We ran r2SCAN on a (13-4) slab of CaHg7Zn8S16 [P1] and found that its surface energy is 0.31 J/m².
We ran r2SCAN on Sr7LaTi8O24 [Pm-3m] (no spin) and found that its computed band gap is 0.00 eV.
When KSmTe2 [R-3m] is calculated with derived from HSE06, and from the study of doping limits (r2SCAN+rVV10, against HSE06's band edges), the span between the two doping limits is 2.64 eV.
We ran PBEsol on the point defect V_Sn[0] in Sr3AgSn3 [C2/m] and found that its change of the net moment by a vacancy is 0.00 μB.
We ran r2SCAN on a (10-11) slab of LiLaSb [P-6m2] (remark: on the Li side of (10−11), next to La and Li) and found that its barrier to splitting gaseous CH4 in r2SCAN is 0.54 eV, its barrier to splitting adsorbed CH4 in r2SCAN is 0.68 eV, its transition-state energy for splitting CH4 in r2SCAN is 0.54 eV and its energy of CH4's fragments side by side in r2SCAN is -1.40 eV.
We ran r2SCAN on Ta2MnOs [Fm-3m] and found that its bulk modulus is 254 GPa.
When Ba3Bi2Se6 [C2/m] is calculated with r2SCAN+rVV10, the density is 6.08 g/cm³, the energy above competing phases is 60 meV/atom and the cohesive energy is 4.02 eV/atom.
We ran r2SCAN on neodymium chromate(V) [I4_1/amd] and found that its density is 5.02 g/cm³ and its energy above competing phases is -12 meV/atom.
We ran RPBE on the (001) surface of YCo2B2 [I4/mmm] (slab: large) and found that its adsorption energy of H2O by RPBE is -0.68 eV, its adsorption energy of NH3 by RPBE is -0.81 eV and its adsorption energy of H2O less that of NH3 by RPBE is 0.121 eV.
We ran r2SCAN on Heusler Pd2HfAl [Fm-3m] and found that its bulk modulus is 169 GPa.
We ran G0W0 from r2SCAN (with r2SCAN's spin-orbit coupling added) on MgZn4O5 [I4/m] and found that its computed least direct gap by G0W0 with spin-orbit coupling is 4.80 eV and its computed excess of the least direct gap over the band gap by G0W0 with spin-orbit coupling is 1.24 eV.
When the (102) surface of Ta11Al4 [P2/m] is calculated with r2SCAN, the surface energy is 2.65 J/m².